DFT results

According to r2SCAN meta-GGA, TiV (Pmmn, #59) (remark: doubtful: it includes the strain energy of another functional's geometry) has an E_f of 0.16 eV/atom.
According to DFT (PBE), a 2D slab of indium(II) sulfide (cell parameters taken from InSe) has an ionisation energy of 6.26 eV.